Simulation summary

With hybrid DFT (HSE06), we obtain for the point defect Tc_{Si} in alpha-quartz silicon(IV) oxide (P3221, #154) (charge +1, spin 1, about C2 symmetry, nucleus: Tc with 4 O at 1.80 Å, part of the defect and with the most spin) (remark: transition-metal guests' couplings missed their lab check; the orbital term is left out, and may be large) an axial ⁹⁹Tc hyperfine coupling b (A∥ = a + 2b) of -7.82 MHz.